Simulation summary

[PBEsol] SiC (P6_3mc, No. 186), 4H, equibiaxial tensile strain in the (10-10) plane, out-of-plane stress relaxed (remark: not checked against measurements; in r2SCAN an instability sets in before the peak): ideal biaxial strength (first peak of the true stress) = 45.8 GPa, engineering biaxial strain at the peak stress = 18 %